Computed values

transition-state theory on r2SCAN+rVV10 with PBEsol's prefactor run on single Cu adatom on Ru(0001) with 0.25 ML Mg substituted into the top layer (remark: not checked against measurements; the slab's magnetism may be an artefact; the added element's arrangement is assumed) finished: rate constant k_hop(25 °C) per path, easiest direction = 20 s⁻¹, rate constant k_hop(100 °C) per path, easiest direction = 3500 s⁻¹, rate constant k_hop(250 °C) per path, easiest direction = 1.3e+06 s⁻¹, rate constant k_hop(400 °C) per path, easiest direction = 3.3e+07 s⁻¹
HSE06 ΔSCF run on monoclinic HfO2(001) on amorphous SiO2, Hf atom (bonded to 7 O at 2.05 to 2.27 Å; 2.6 Å from the defect's centre; 1.0 Å into the monoclinic HfO2 from the interface) at an O vacancy with added 2 H (charge +4; 0.9 Å into the amorphous SiO2 from the interface) in a stack (remark: atoms' shifts narrowly missed their lab check; one small model of the interface; includes a wider rearrangement of the stack; atoms move off their sites; the passivant doesn't stay bonded at the defect; the defect has rebonded away from its first site; the frozen core made Hf's shifts 21% too large in test molecules) finished: Hf 4f core-level shift relative to the same atom in the defect-free structure = 0.99 eV
LDA on r2SCAN+rVV10 geometries run on a free-standing (010) film of 6 cation layers cut from monoclinic (P21/c) ZrO2, bare (remark: not checked against measurements) finished: surface energy σ (mean of both faces) = 1.58 J/m², energy with respect to the bulk monoclinic (P21/c) phase = 440.5 meV per cation, magnitude of the vacuum-level offset between the two faces = 0.00 eV
r2SCAN run on Cl in place of an interfacial Sc atom in the Al3Sc(111)/Ti(0001) coincidence cell, most stable site, one solute atom per 0.87 nm², matched at 1:4 surface cells, rotated by 0°, Ti strained by -1.6% and -1.6% (remark: an idealized interface, with no sites tried inside the Ti) finished: shortest Cl–Ti interatomic distance involving the solute = 2.38 angstrom, shortest Cl–Al interatomic distance involving the solute = 3.01 angstrom, Hirshfeld-partitioned magnetic moment of solute Cl = 0.00 μB, Voronoi volume V_V of solute Cl = 16.9 Å3
r2SCAN+rVV10 run on rock-salt MgO, (111) film at +1% biaxial strain, space group R-3m (remark: not checked against measurements) finished: average bond length at the Mg sites = 2.105 angstrom, smallest nearest-neighbor distance around Mg = 2.105 angstrom, effective coordination number of Mg = 6, maximum atomic displacement of Mg relative to its ideal position = 0.00 angstrom, maximum atomic displacement of O relative to its ideal position = 0.00 angstrom
ωB97X-D3(BJ) run on gaseous GeH2F⁺, singlet, cation of: fluorogermyl radical finished: Ge partial atomic charge (Hirshfeld) = 0.97 e, q_Hirshfeld per H atom = 0.07 e, F partial atomic charge (Hirshfeld) = -0.12 e
transition-state theory on r2SCAN+rVV10 run on clean Mo(110), reaction Mo(PhEt)2 → C16H19Mo* + H* (by C-H scission; Mo(PhEt)2 = bis(ethylbenzene)molybdenum) at a full inhibitor layer of trimethoxy(propyl)silane (bound by Si(nPr)(OMe)3 → SiC5H13O2* + CH2O* + ½ H2; 2.0 per nm²), 1.54 nm² cell, gas at 10 Pa (remark: not checked against measurements; an unconfirmed saddle; with estimated vibrations) finished: Arrhenius activation energy of the surface reaction starting from the adsorbed state at 250 °C = 0.91 eV, log₁₀ of the Arrhenius prefactor for the surface reaction starting from the adsorbed state, in s⁻¹, at 250 °C = 12.5, log10 of the rate constant from the adsorbed state in s⁻¹ at 250 °C = 3.6, base-10 logarithm of the reverse rate coefficient in s⁻¹ at 250 °C = 1.7, log10 of the reaction probability at 250 °C = -7.7
r2SCAN on PBEsol geometries run on NbAl3 (#139), atomic site-swapping disorder, D022 structure, long-range order parameter 0.89, where 1 is ordered and 0 random finished: approximate Al share of the projected DOS at the Fermi level = 17 %, approximate Nb share of the projected DOS at the Fermi level = 83 %
r2SCAN with semicore states run on amorphous indium gallium zinc oxide with an atomic ratio of In:Ga:Zn = 2:2:1, Zn atom (bonded to 4 O at 1.90 to 2.18 Å), defect-free, quenched sample 5 (remark: such values missed their lab check; a learned potential made the glass) finished: C_Q (e²qQ/h) of ⁶⁷Zn = -21.2 MHz
CCSD(T)//ωB97X-D3(BJ) run on gas-phase silylation Ni(CH2CHCH2)Cp + SiH4 → Ni(SiH3)Cp + CH3CHCH2 (remark: not checked against measurements; a large T1 diagnostic) finished: enthalpy of reaction at 298 K = 134.2 kJ/mol
transition-state theory on rev-vdW-DF2//r2SCAN+rVV10 run on bare TiN(100) surface, reaction RuCp2 → C10H9Ru* + H* (by C-H scission, on the surface's metal atoms; RuCp2 = bis(cyclopentadienyl)ruthenium) at a full inhibitor layer of butanal (bound by butanal → C4H7O* + ½ H2; 5.6 per nm²), 1.78 nm² cell, gas at 10 Pa (remark: not checked against measurements; from a constrained structure, not a true saddle; its electronic state is in doubt; with estimated vibrations) finished: log10 of the rate constant from the adsorbed state in s⁻¹ at 250 °C = -41.3
r2SCAN run on amorphous indium gallium zinc oxide with an atomic ratio of In:Ga:Zn = 5:1:3, O atom (of a hydroxyl; neighbours Zn at 2.03 Å (which has 4 O), In at 2.36 Å (6 O), In at 2.39 Å (6 O); H at 0.969 Å; 0.97 Å from the defect) at interstitial H (charge +1; as a hydroxyl; nearest metals Zn at 2.4 Å, In at 2.7 Å, Ga at 2.8 Å, In at 2.8 Å and Zn at 3.0 Å) (remark: such values missed their lab check; a learned potential made the glass) finished: ¹⁷O C_Q = -6.15 MHz, quadrupolar asymmetry parameter η_Q = 0.56